We ran r2SCAN on Ta6Ag3Au (space group Amm2, No. 38) and found that its mean distance from Au to its 14 nearest neighbours is 3.025 Å.